MoRhPd2 (R3m)
functional: DFT (r2SCAN)
optical dielectric constant (real part, 633 nm): -16
imaginary part of the relative permittivity at 633 nm: 34

monoclinic La3Co4Ga2 (C2/m)
functional: DFT (r2SCAN)
free-carrier plasma frequency: 1.70 eV
root mean square (RMS) electron velocity on the Fermi surface: 1.93 ×10⁵ m/s
ρλ: 36.3 ×10⁻¹⁶ Ω m²
lowest plasma frequency ωp: 1.11 eV
maximum plasma energy ħω_p: 2.06 eV
ρλ product along the best axis: 28.3 ×10⁻¹⁶ Ω m²